{"compound": "the gas-phase reaction HfCpCl3 + Si(CH3)(OSiH3)3 → Hf(CH3)Cl3 + Si(OSiH3)3(cyclo[CHCHCHCHCH])", "system": "second reactant: a molecular model of a methyl; surface modeled: a low-k organosilicate", "method": "transition-state theory with Eckart tunneling on PBE0-D3(BJ)//ωB97X-D3(BJ)", "remark": "not checked against measurements; another of the model's groups binds in the highest saddle, which may lie too low; part of the path wasn't followed, so the barrier may be higher", "log10(k_∞/cm³ molecule⁻¹ s⁻¹) at 100 °C": -49.9, "log10(k_∞/cm³ molecule⁻¹ s⁻¹) at 200 °C": -43.1, "log10(k_∞/cm³ molecule⁻¹ s⁻¹) at 300 °C": -38.6, "log10(k_∞/cm³ molecule⁻¹ s⁻¹) at 400 °C": -35.4}
{"compound": "gaseous TiCl2Br", "system": "name: bromodichlorotitanium", "method": "ωB97X-D3(BJ)", "zero-point vibrational energy [eV]": 0.096}
{"compound": "Cu", "space_group": "Fm-3m, #225", "system": "substitutional Si-F pair (both on Cu sites), 108-site supercell, 3.97 Å apart, on lattice sites 3.57 Å apart, sharing no host neighbours", "method": "r²SCAN", "minimum F-Cu distance [Å]": 2.22, "offset Δr(F) from the lattice site [Å]": 0.45}
{"compound": "Hf-doped β-Ga2O3 (C2/m, 4.17% of Ga sites substituted, 1.6×10²¹ cm⁻³)", "system": "neutral dopants periodically arranged on C_s sites with 6-fold oxygen coordination, undoped lattice constants from r2SCAN, SOC omitted", "method": "r²SCAN", "remark": "not checked against measurements", "mean position above E_v of the Hf d level in the conduction band [eV]": 5.89, "lower edge of the Hf d level in the conduction band relative to the VBM [eV]": 5.26, "high-energy edge of the hafnium d level in the conduction band, measured from the top of the valence band [eV]": 6.23, "fractional occupation of the Hf d level in the conduction band [%]": 0.0, "Hf-projected weight of the Hf d resonance in the conduction band [%]": 54}
{"compound": "D022 Al3Hf(112) with a flat, clean surface", "system": "simulation cell covering 116 Å² of surface", "method": "r²SCAN + Boltzmann transport", "remark": "this method missed its lab check on pure metals", "drift-momentum loss fraction 1 − p on electron scattering (specular = 0)": 0.705, "resistivity increase due to surface scattering times film thickness, per surface, for thick films, averaged over the direction of current flow [μΩ cm nm]": 18.68, "resistivity size-effect coefficient per surface, Δρ × t, thick-film limit, transport along [11-1] [μΩ cm nm]": 20.45, "resistivity size-effect coefficient per surface, Δρ × t, thick-film limit, transport along [1-10] [μΩ cm nm]": 16.84, "1 - p, unrelaxed (0 for a specular surface)": 0.701, "resistivity increase due to surface scattering times film thickness, per surface, for thick films with specularity set to zero [μΩ cm nm]": 26.51}
{"compound": "the aqueous cleavage of the Ge-H bond of GeH3-H by HF", "system": "3 further explicit waters, etchant at 1 mol/L, direct path with no adduct", "method": "DLPNO-CCSD(T)/CBS//B3LYP-D4 plus ωB97M-V/SMD solvation", "remark": "this method missed its lab check", "reactant-complex free energy at 25 °C, referenced to the free reactants [kJ/mol]": 26.8, "Gibbs energy of activation Δ‡G from separated reactants (germanium–fluorine bond formation, germanium–hydrogen bond cleavage and 4 hydrogen transfers, T = 25 °C) [kJ/mol]": 161.9, "free energy of the product complex with respect to the isolated reactants at 25 °C [kJ/mol]": 23.1}
{"compound": "Si", "system": "interstitial manganese, charge 0, spin 3/2, about C3v symmetry, nucleus: Si with 4 Si at 2.34 to 2.40 Å and 1 Mn at 2.78 Å, 2.78 Å from the atom with the most spin, mean of 3 alike", "method": "HSE06", "net spin within the atom's Voronoi cell [electrons]": -0.047, "net s-electron spin within the atom's projector augmented-wave sphere [electrons]": 0.001, "net p-electron spin within the atom's projector augmented-wave sphere [electrons]": -0.014}
{"compound": "H2 over fluorinated m-HfO2(001) (7.6 F_br per nm²)", "system": "0.95 intact molecules per nm²", "method": "r²SCAN+rVV10", "remark": "one of several forms of this termination; the surface is metastable, as it has a lower form", "Q_Bader(adsorbate), net [e]": 0.02, "adsorption-induced change in vacuum level, ΔE_vac [eV]": -0.16}
{"compound": "Rh_2 on α-cristobalite SiO2(101) with 4.9 F/nm²", "system": "best structure from the search, no reaction with the substrate", "method": "rev-vdW-DF2", "remark": "the same calculation in r2SCAN+rVV10 missed its lab check; rests on an intact structure that is metastable against reacting with the surface; the flat form isn't level", "E_f/atom, referenced to the bulk metal [eV]": 4.23, "E_b/n relative to isolated gas-phase atoms (positive = bound) [eV]": 1.88}
{"compound": "InGaZnO4", "space_group": "P2/m, #10", "system": "platinum-on-gallium substitution, Ga/Zn row ordering, q = 0, S = 1/2, near-Cs symmetry", "method": "r²SCAN on HSE06 geometries", "total spin-up minus spin-down population of the Ga atoms [electrons]": 0.00, "total spin-up minus spin-down population of the In atoms [electrons]": 0.00, "total spin-up minus spin-down population of the O atoms [electrons]": 0.38, "total spin-up minus spin-down population of the Pt atoms [electrons]": 0.57, "total spin-up minus spin-down population of the Zn atoms [electrons]": 0.04}
{"compound": "PH3 on tetragonal MoSi2(112) with Si termination", "method": "rev-vdW-DF2", "remark": "this method missed its lab check on binding energies", "harmonic Gibbs free energy of adsorption at 10 Pa and 200 °C [eV]": 0.51, "harmonic Gibbs free energy of adsorption at 10 Pa and 300 °C [eV]": 0.72, "harmonic Gibbs free energy of adsorption at 10 Pa and 400 °C [eV]": 0.94}
{"compound": "t-phase HfO2 (space group P42/nmc) with 37.5 cation% Ce", "system": "stress-free, Hf20Ce12O64 SQS supercell, one configuration", "method": "r²SCAN+rVV10", "remark": "this method missed its lab check; the polar phase is strongly distorted; the tetragonal cell is distorted, and is tetragonal only on average", "ΔE relative to the polar Pca2_1 phase [meV per formula unit]": -13.2}
{"compound": "half-Heusler MgAuSn", "space_group": "F-43m, #216", "system": "r2SCAN-relaxed structure", "method": "r²SCAN + SOC + Boltzmann transport with a constant mean free path", "remark": "the same calculation in r2SCAN missed its lab check", "apparent charge-carrier density from the modulus of the mean Hall constant at 295 K [×10²² cm⁻³]": 2.43, "Hall mobility per nanometre of carrier mean free path (T = 295 K) [cm² V⁻¹ s⁻¹]": 2.03}
{"compound": "SiHCl3 on the silicon-terminated IrSi(011) surface, Miller index referred to axes b < a < c", "method": "rev-vdW-DF2", "remark": "this method missed its lab check on binding energies", "harmonic Gibbs free energy of adsorption at 10 Pa and 200 °C [eV]": 0.70, "harmonic Gibbs free energy of adsorption at 10 Pa and 300 °C [eV]": 0.94, "harmonic Gibbs free energy of adsorption at 10 Pa and 400 °C [eV]": 1.17}
{"compound": "F-terminated Ge(111) (one F per surface Ge atom)", "system": "etch step (*Ge)3GeF + HF(g) → (*Ge)2GeF2 + *GeH (HF breaking the Ge-Ge back bond), cell area 1.25 nm²", "method": "RPBE//r²SCAN+rVV10", "remark": "r2SCAN+rVV10 missed its lab check on barriers", "energy barrier from the adsorbed reactants to the transition state [eV]": 1.91, "reverse activation barrier [eV]": 1.03, "overall activation energy (maximum energy increase from any state to any subsequent state) [eV]": 2.04}
{"compound": "h-Al2Ti", "system": "with b the longer of the a and b axes", "method": "RPBE", "remark": "not checked against measurements", "ρλ along the a axis at constant λ [×10⁻¹⁶ Ω m²]": 14.9, "ρ₀λ product along b (constant mean free path approximation) [×10⁻¹⁶ Ω m²]": 20.7, "(ρ₀λ)_c, constant mean free path [×10⁻¹⁶ Ω m²]": 25.0, "direction-averaged ρ₀λ product (constant mean free path approximation) [×10⁻¹⁶ Ω m²]": 19.3}
{"compound": "amorphous ZrF4", "system": "reaction ZrCl3* + F* → Zr vacancy + ZrFCl3(g) at a top Zr atom (originally bonded to 6 F), 1.39 nm² cell", "method": "HSE06-D3(BJ)//r²SCAN+rVV10", "remark": "not checked against measurements; a state may be metastable; one site of one small amorphous model", "etch product desorption energy [eV]": 1.88}
{"compound": "amorphous Ga-Zn oxide (Ga:Zn = 1:5)", "system": "O atom (bonded to 1 Ga and 2 Zn; 3.67 Å from the defect) at an O vacancy (charge +2; the missing O was bonded to 1 Ga and 3 Zn; nearest metals Zn at 2.3 Å, Zn at 2.4 Å, Ga at 2.7 Å, Zn at 2.7 Å and Zn at 3.2 Å)", "method": "LAK on r²SCAN geometries", "remark": "such values missed their lab check; a learned potential made the glass", "C_Q(¹⁷O) [MHz]": -4.69}
{"compound": "wurtzite Ga0.75Sc0.25N with 16.7% Lu on the cation sublattice", "system": "stress-free, Ga28Sc12Lu8N48 SQS supercell, one configuration", "method": "r²SCAN", "remark": "not checked against measurements", "cell parameter a [Å]": 3.374, "c-axis lattice constant [Å]": 5.210}
{"compound": "non-crystalline In–Ga–Zn oxide with [In]:[Ga]:[Zn] = 1:3:6", "system": "O atom (bonded to 2 Ga and 1 Zn; 3.38 Å from the defect) at interstitial H (charge -1; as a hydroxyl; nearest metals Zn at 2.4 Å, Zn at 2.5 Å, Ga at 2.8 Å, Ga at 2.9 Å and Zn at 2.9 Å)", "method": "r²SCAN", "remark": "such values missed their lab check; a learned potential made the glass; it may ionize in a larger cell; metals trap two of the electrons, and in HSE06 such forms are almost never as stable as charge +1", "C_Q(¹⁷O) [MHz]": 5.60, "asymmetry parameter of the nuclear quadrupole interaction": 0.32}
{"compound": "LaRh3B2", "space_group": "P6/mmm, #191", "system": "r2SCAN-relaxed structure", "method": "r²SCAN + SOC + Boltzmann transport with a constant mean free path", "remark": "the same calculation in r2SCAN missed its lab check; so anisotropic that a polycrystal's value can lie far from the mean", "apparent charge-carrier density from the modulus of the mean Hall constant at 295 K [×10²² cm⁻³]": 1.68, "Hall mobility per nanometre of carrier mean free path (T = 295 K) [cm² V⁻¹ s⁻¹]": 3.43}
{"compound": "ligand-transfer intermediate in the gas-phase reaction MoOF4 + Al(CH3)3 → MoO(CH3)F3 + Al(CH3)2F", "system": "on the singlet surface, new bonds made with the old ones still present", "method": "ωB97X-V", "Hirshfeld charge of the first reactant fragment [e]": 0.04}
{"compound": "MoF5 adsorbed on Si-terminated Mo5Si3(110)", "method": "rev-vdW-DF2", "remark": "some starts fell apart, so it may be short-lived", "shortest Mo_ads–Mo_surf distance [Å]": 2.39, "closest Mo(ads)–Si(surf) contact [Å]": 2.99, "closest F(ads)–Mo(surf) contact [Å]": 2.15, "closest F(ads)–Si(surf) contact [Å]": 1.72, "longest intra-adsorbate Mo-F bond length [Å]": 2.29}
{"compound": "atomic I adsorbed on Ni/Si-terminated NiSi(010) (axes b < a < c)", "method": "rev-vdW-DF2", "remark": "this method missed its lab check", "adsorption energy E_ads (negative = bound) [eV]": -2.70, "ΔE_form (ref. HI(g) and H2(g)) [eV]": -1.57}
{"compound": "SiGe (F-43m) with N on 3.12% of the Si sites (7.3×10²⁰ cm⁻³)", "system": "ordered alloy, periodic array of neutral dopants, at the undoped r2SCAN lattice, no spin-orbit coupling", "method": "HSE06 on r²SCAN geometries", "remark": "not checked against measurements", "calculated mean energy of the in-gap impurity band above the valence band maximum [eV]": 0.66, "calculated low-energy edge of the impurity band in the forbidden gap, measured from the VB top [eV]": 0.13, "calculated in-gap impurity band maximum above the valence band edge [eV]": 0.85, "occupied fraction of the impurity-derived gap states [%]": 50, "in-gap IB weight on N [%]": 13, "weight on the first coordination shell of N of the impurity band (IB) within the bandgap [%]": 35}
{"compound": "polar orthorhombic ZrO2 (space group Pca2_1) with 6.25% of the cations replaced by Y and 6.25% by Ta", "system": "(001)-oriented film at 0% epitaxial strain, biaxial, one Zr28Y2Ta2O64 special quasirandom structure, uniform switching through the t-phase", "method": "r²SCAN+rVV10", "remark": "not checked against measurements", "energy of the switched state relative to the initial state, with the dopant sites unchanged [meV per formula unit]": -3.7, "switched charge density along c divided by two (P_s) [μC/cm²]": 52.8}
{"compound": "aqueous cleavage of the Si-N bond of Si(NH2)2F-NHSiH3 (a cluster model of silicon nitride) by water (helped by acetic acid)", "system": "plus 3 explicit H2O, etchant conc. 1 M, proceeding associatively", "method": "ωB97M-V/C-PCM//B3LYP-D4", "remark": "this method missed its lab check", "Gibbs free energy of the fourth transition state (Si-N bond cleavage) relative to the separated reactants at 25 °C [kJ/mol]": 5.9, "free energy of the product complex with respect to the isolated reactants at 25 °C [kJ/mol]": -70.3}
{"compound": "reactant complex of the gas-phase insertion MoH2Cp2 + SiH2 → MoH(SiH3)Cp2", "system": "2S+1 = 1", "method": "r²SCAN-D4//ωB97X-D3(BJ)", "remark": "not checked against measurements", "enthalpy minus the summed enthalpies of the isolated reactants, all at 298 K [kJ/mol]": -113.6}
{"compound": "hydroxylated α-Al2O3(0001), with 15.3 bridging OH per nm²", "system": "band of the O-H stretch of OH bonded to two Al (one mode per cell) at the reacting site after the step O-H* + Hf(MeCp)2Me(OMe) → O-Hf(MeCp)2(OMe)* + CH4, 1.4 nm² cell", "method": "PBEsol", "remark": "not checked against measurements; the product may have lower forms; rough, from few k-points", "integrated IR absorption intensity per cell, summed over both in-plane polarisations [km/mol]": 40}
{"compound": "a-TiO2 with an OH site density of 4.1 sites/nm²", "system": "reaction O-H* + Ru(tmm)(CO)3 → O-Ru(CO)3(tmm·H)* (Ru(tmm)(CO)3 = tricarbonyl(trimethylenemethane)ruthenium) at a full inhibitor layer of pyridine (bound by pyridine + H* → C5H6N*; 1.4 per nm²), less one molecule per cell,, cell footprint 1.46 nm², gas pressure set to 10 Pa", "method": "transition-state theory on r²SCAN+rVV10", "remark": "not checked against measurements; one patch of a glass that a learned potential made; the product can fall back, so it assumes a further step that takes 1 s; with estimated vibrations", "log10(r_net / s⁻¹) per site at 150 °C, competing reactions neglected": -4.2, "log10(r_net / s⁻¹) per site at 250 °C, competing reactions neglected": -5.8, "log10(r_net / s⁻¹) per site at 350 °C, competing reactions neglected": -7.1}
{"compound": "wurtzite Al0.75Sc0.25N with Y on 16.7% of the cation sites", "system": "(0001) film at -3% biaxial strain, one quasi-random Al28Sc12Y8N48 cell, lowest unconstrained path found for polarization reversal in 48 formula units", "method": "r²SCAN", "remark": "not checked against measurements", "transition-state energy for polarization switching, relative to the initial polar state [meV per formula unit]": 48.4}
{"compound": "W", "system": "diffusion of interstitial oxygen, path: the lowest for long-range travel", "method": "RPBE", "remark": "the same calculation in PBEsol missed its lab check", "ΔP_min, lowest principal value of the transition-state elastic dipole tensor less the orientational average of the ground-state one (P > 0 for expansion) [eV]": -8.8, "intermediate principal value of the saddle-point elastic dipole tensor relative to the orientation-averaged ground state (positive = expansive) [eV]": -1.6, "largest eigenvalue of ΔP_ij = P_ij(saddle) − ⟨P_ij(ground state)⟩ averaged over orientations (positive for lattice expansion) [eV]": 7.8}